First-principles data

We ran HSE06 on Hf on Ge's site next to Hf on Ge's site in alpha-quartz GeO2 (space group P3121) (charge +1, spin 1/2, about C1 symmetry, nucleus: Ge with 4 O at 1.72 to 1.75 Å, 3.68 Å from the atom with the most spin) (remark: a lower, rearranged state exists) and found that its local spin population from Voronoi analysis is 0.000 electrons, its l = 0 projected spin population in the atom's PAW sphere is -0.001 electrons, its PAW-sphere p spin population of the atom is -0.001 electrons and its d-projected spin magnetization within the atom's PAW sphere is 0.001 electrons.

When antisite Si on the Hf sublattice adjacent to antisite Si on the Hf sublattice in zircon-type HfSiO₄ (charge -1, spin 1/2, about C1 symmetry, nucleus: Hf with 8 O at 2.06 to 2.31 Å, 3.19 Å from the atom with the most spin) is calculated with DD-PBE0 on HSE06 geometries (remark: this charge is never the stable one), the local spin population from Voronoi analysis is 0.000 electrons.

We ran HSE06 on Ti incorporated on the Mg sublattice adjacent to Al incorporated on the Mg sublattice in MgO (magnesium oxide) (charge +1, spin 1, about C2v symmetry, nucleus: Ti with 6 O at 2.14 to 2.17 Å, part of the defect and with the most spin) and found that its local spin population from Voronoi analysis is 1.672 electrons, its l = 0 projected spin population in the atom's PAW sphere is 0.010 electrons, its PAW-sphere p spin population of the atom is 0.011 electrons and its d-projected spin magnetization within the atom's PAW sphere is 1.580 electrons.

We ran PBEsol on HSE06 geometries on N incorporated on the C sublattice adjacent to Be incorporated on the Si sublattice in 4H-SiC (space group No. 186) (4H polytype, charge 0, spin 1/2, on the hexagonal site of C and the hexagonal site of Si, about Cs symmetry, nucleus: Si with 4 C at 1.86 to 1.91 Å, 1.86 Å from the atom with the most spin, mean of 2 alike) and found that its local spin population from Voronoi analysis is 0.010 electrons.

We ran PBEsol on HSE06 geometries on Hf incorporated on the La sublattice adjacent to F incorporated on the O sublattice in hexagonal La₂O₃ (charge -1, spin 1/2, on the O site with 6 La at a mean 2.73 Å, about C1 symmetry, nucleus: Hf with 5 O at 2.04 to 2.13 Å, part of the defect, 4.2 Å from the atom with the most spin) (remark: the cell is far too small for this state) and found that its local spin population from Voronoi analysis is 0.006 electrons.

We ran HSE06 on the N vacancy adjacent to Be incorporated on the Al sublattice in AlN (aluminum nitride) (charge +1, spin 1/2, about Cs symmetry, nucleus: Al with 4 N at 1.88 to 1.91 Å, 3.0 Å from the atom with the most spin, mean of 2 alike) and found that its local spin population from Voronoi analysis is 0.004 electrons, its l = 0 projected spin population in the atom's PAW sphere is 0.001 electrons, its PAW-sphere p spin population of the atom is 0.002 electrons and its d-projected spin magnetization within the atom's PAW sphere is 0.001 electrons.

When Mg on Si's site next to S on O's site in α-quartz SiO2 (space group P3221) (charge -1, spin 1/2, about C1 symmetry, nucleus: Si with 3 O at 1.61 Å and 1 S at 2.08 Å, 2.08 Å from the atom with the most spin) is calculated with r2SCAN on HSE06 geometries, the local spin population from Voronoi analysis is 0.016 electrons.

We ran r2SCAN on HSE06 geometries on Al incorporated on the Si sublattice adjacent to Al incorporated on the Si sublattice in beta-Si₃N₄ (space group No. 176) (charge -1, spin 1/2, about Cs symmetry, nucleus: Si with 4 N at 1.69 to 1.75 Å, 4.4 Å from the atom with the most spin, mean of 2 alike) and found that its local spin population from Voronoi analysis is 0.000 electrons.

When a Ge vacancy adjacent to a substitutional Ga atom in Ge (at the measured lattice, charge 0, spin 1/2, about Cs symmetry, nucleus: Ge with 3 Ge at 2.47 to 2.48 Å, with the most spin) is calculated with HSE06 (remark: sensitive to the k-mesh), the local spin population from Voronoi analysis is 0.384 electrons, the l = 0 projected spin population in the atom's PAW sphere is 0.056 electrons, the PAW-sphere p spin population of the atom is 0.166 electrons and the d-projected spin magnetization within the atom's PAW sphere is -0.001 electrons.

When a H interstitial adjacent to Y incorporated on the Hf sublattice in ferroelectric orthorhombic HfO₂ (charge -1, spin 1/2, about C1 symmetry, nucleus: Hf with 7 O at 2.01 to 2.27 Å and 1 H at 2.18 Å, 2.18 Å from the atom with the most spin) is calculated with DD-PBE0 on HSE06 geometries (remark: this charge is never the stable one; the electron may be partly the host's own), the local spin population from Voronoi analysis is 0.063 electrons.

When Nb incorporated on the Zr sublattice adjacent to Ga incorporated on the Zr sublattice in monoclinic ZrO₂ (charge +1, spin 1/2, about C1 symmetry, nucleus: Nb with 7 O at 1.93 to 2.31 Å, part of the defect, 4.1 Å from the atom with the most spin) is calculated with DD-PBE0 on HSE06 geometries (remark: a lower, rearranged state exists), the local spin population from Voronoi analysis is -0.001 electrons.

When P incorporated on the Si sublattice adjacent to C incorporated on the N sublattice in Si₂N₂O (space group No. 36) (charge +1, spin 1/2, about C1 symmetry, nucleus: Si with 1 O at 1.62 Å, 2 N at 1.71 to 1.72 Å and 1 C at 1.83 Å, 1.83 Å from the atom with the most spin, mean of 2 alike) is calculated with HSE06, the local spin population from Voronoi analysis is 0.008 electrons, the l = 0 projected spin population in the atom's PAW sphere is -0.004 electrons, the PAW-sphere p spin population of the atom is -0.007 electrons and the d-projected spin magnetization within the atom's PAW sphere is 0.006 electrons.

We ran PBEsol on HSE06 geometries on Mn incorporated on the Ga sublattice adjacent to Mg incorporated on the Ga sublattice in GaN (gallium nitride) (charge -1, spin 2, about Cs symmetry, nucleus: Mg with 4 N at 2.03 to 2.09 Å, part of the defect, 3.13 Å from the atom with the most spin) and found that its local spin population from Voronoi analysis is 0.004 electrons.

When the O vacancy adjacent to W incorporated on the Hf sublattice in ordered Hf₀.₅Zr₀.₅O₂ (space group No. 7) (polar orthorhombic phase, Hf and Zr in alternate (001) planes, charge 0, spin 1, on the O site with 2 Hf and 2 Zr at a mean 2.19 Å, about C1 symmetry, nucleus: Zr with 6 O at 2.07 to 2.21 Å, 3.33 Å from the atom with the most spin) is calculated with HSE06, the local spin population from Voronoi analysis is -0.031 electrons, the l = 0 projected spin population in the atom's PAW sphere is -0.005 electrons, the PAW-sphere p spin population of the atom is -0.001 electrons and the d-projected spin magnetization within the atom's PAW sphere is -0.009 electrons.

We ran HSE06 on the B vacancy adjacent to C incorporated on the B sublattice in zinc-blende BN (charge +1, spin 3/2, about Cs symmetry, nucleus: B with 4 N at 1.52 to 1.59 Å, 4.08 Å from the atom with the most spin, mean of 2 alike) and found that its local spin population from Voronoi analysis is -0.006 electrons, its l = 0 projected spin population in the atom's PAW sphere is -0.004 electrons and its PAW-sphere p spin population of the atom is -0.012 electrons.

We ran DD-PBE0 on HSE06 geometries on Al on Y's site next to interstitial H in cubic Y2O3 (space group Ia-3) (charge 0, spin 1/2, on the Y site with 6 O at a mean 2.28 Å, about C1 symmetry, nucleus: Y with 6 O at 2.20 to 2.46 Å, 3.97 Å from the atom with the most spin) (remark: this charge is never the stable one) and found that its local spin population from Voronoi analysis is 0.010 electrons.

When Cd incorporated on the In sublattice in cubic In₂O₃ (charge 0, spin 1/2, on the In site with 6 O at a mean 2.19 Å, about C2 symmetry, nucleus: In with 6 O at 2.13 to 2.24 Å, 2.24 Å from the atom with the most spin, mean of 2 alike) is calculated with PBEsol on HSE06 geometries, the local spin population from Voronoi analysis is -0.003 electrons.

We ran HSE06 on a Na interstitial adjacent to a substitutional Au atom in Si (charge +1, spin 1/2, about Cs symmetry, nucleus: Si with 3 Si at 2.28 to 2.47 Å, 1 Au at 2.49 Å and 1 Na at 2.57 Å, 3.84 Å from the atom with the most spin) (remark: the ground state is unsure) and found that its local spin population from Voronoi analysis is -0.019 electrons, its l = 0 projected spin population in the atom's PAW sphere is -0.003 electrons, its PAW-sphere p spin population of the atom is -0.013 electrons and its d-projected spin magnetization within the atom's PAW sphere is 0.003 electrons.

When Au incorporated on the Ga sublattice in GaAs (gallium arsenide) (charge +1, spin 3/2, about C3v symmetry, nucleus: Ga with 4 As at 2.45 to 2.46 Å, 4.03 Å from the atom with the most spin, mean of 6 alike) is calculated with PBEsol on HSE06 geometries (remark: the ground state is unsure; not a gapped ground state in this method), the local spin population from Voronoi analysis is 0.018 electrons.

When Nb incorporated on the Sn sublattice adjacent to In incorporated on the Sn sublattice in rutile SnO₂ (space group No. 136) (charge +1, spin 1/2, about Cs symmetry, nucleus: Sn with 6 O at 2.01 to 2.18 Å, 2.18 Å from the atom with the most spin) is calculated with r2SCAN on HSE06 geometries, the local spin population from Voronoi analysis is -0.007 electrons.

When interstitial vanadium (V, which isn't a vacancy) in zinc-blende SiGe (space group F-43m) (an ordered alloy, charge +2, spin 3/2, about Td symmetry, nucleus: Si with 4 Ge at 2.39 to 2.47 Å and 1 V at 2.51 Å, 2.51 Å from the atom with the most spin, mean of 4 alike) is calculated with r2SCAN on HSE06 geometries, the local spin population from Voronoi analysis is 0.018 electrons.

When Ca on Al's site next to Si on Al's site in alpha-Al2O3 (space group R-3c) (charge +1, spin 1/2, about C1 symmetry, nucleus: Si with 6 O at 1.80 to 1.84 Å, part of the defect, 5.28 Å from the atom with the most spin) is calculated with r2SCAN on HSE06 geometries, the local spin population from Voronoi analysis is 0.000 electrons.

We ran r2SCAN on HSE06 geometries on Sc on C's site in C (space group Fd-3m) (charge 0, spin 1/2, about Cs symmetry, nucleus: C with 4 C at 1.49 to 1.58 Å and 1 Sc at 2.45 Å, 1.49 Å from the atom with the most spin, mean of 4 alike) and found that its local spin population from Voronoi analysis is 0.001 electrons.

When vanadium incorporated on the Ti sublattice in tetragonal SrTiO₃ (charge 0, spin 1/2, about C1 symmetry, nucleus: Ti with 6 O at 1.87 to 2.05 Å, 3.87 Å from the atom with the most spin, mean of 2 alike) is calculated with PBEsol on HSE06 geometries (remark: some of the distortion may be the host's own), the local spin population from Voronoi analysis is 0.034 electrons.

We ran HSE06 on Ir incorporated on the Ti sublattice in rutile (TiO₂) (charge +3, spin 1, about D2h symmetry, nucleus: Ir with 6 O at 1.88 to 1.89 Å, part of the defect and with the most spin) (remark: the ground state is unsure) and found that its local spin population from Voronoi analysis is 1.047 electrons, its l = 0 projected spin population in the atom's PAW sphere is 0.058 electrons, its PAW-sphere p spin population of the atom is 0.006 electrons, its d-projected spin magnetization within the atom's PAW sphere is 1.070 electrons and its f-orbital spin population in the atom's PAW sphere is -0.001 electrons.

When the Ga vacancy adjacent to Te incorporated on the P sublattice in GaP (gallium phosphide) (charge -1, spin 1/2, about Cs symmetry, nucleus: Te with 3 Ga at 2.60 to 2.63 Å, part of the defect, 3.59 Å from the atom with the most spin) is calculated with PBEsol on HSE06 geometries, the local spin population from Voronoi analysis is 0.015 electrons.

We ran r2SCAN on HSE06 geometries on W on In's site next to a vacancy of Ga in InGaZnO4 (space group P2/m) (Ga and Zn ordered in rows, charge -1, spin 1/2, on the In site with 6 O at a mean 2.19 Å, about C1 symmetry, nucleus: W with 6 O at 1.80 to 2.10 Å, part of the defect and with the most spin) (remark: sensitive to the k-mesh) and found that its local spin population from Voronoi analysis is 0.750 electrons.

We ran HSE06 on Ag on Zn's site next to Li on Zn's site in wurtzite ZnO (space group P63mc) (charge 0, spin 1, about Cs symmetry, nucleus: Zn with 4 O at 1.92 to 2.01 Å, 3.34 Å from the atom with the most spin, mean of 2 alike) and found that its local spin population from Voronoi analysis is 0.004 electrons, its l = 0 projected spin population in the atom's PAW sphere is -0.002 electrons, its PAW-sphere p spin population of the atom is -0.003 electrons and its d-projected spin magnetization within the atom's PAW sphere is 0.009 electrons.